[DFT-r2SCAN] glassy InGaZnO₄, In atom (bonded to 5 O at 2.03 to 2.22 Å), defect-free, melt-quenched sample 1 (remark: such values missed their lab check, which had only other elements; a learned potential made the glass): indium-115 quadrupolar coupling C_Q = 187 MHz, asymmetry parameter η of the electric field gradient tensor = 0.81